Computed values

| Compound | Space group | System | Method | Remark | Result |
|---|---|---|---|---|---|
| Ru$_{2}$PtNiAl$_{4}$ | #123 | (110)-oriented surface, 8.5 Å film | PET-OMat-S (machine-learned potential) | - | surface energy 1.8 J/m² |
| Nb$_{6}$CN$_{2}$ | - | thin film exposing the (10$\bar{1}$0) face, about 9 Å thick (on the ordered crystal's own axes), with W for the outermost Nb | optPBE-vdW | - | density of states within about 0.2 eV of the Fermi level 0.635 states/eV per atom |
| CoSn | #194 | (10$\bar{1}$0)-oriented surface, 10.0 Å film | PBEsol | - | work function 4.3 eV |
| Ge$_{2}$Sb$_{4}$STe$_{7}$ | #6 | 2D sheet, 2 layers | PBEsol | doubtful | work function 5.4 eV |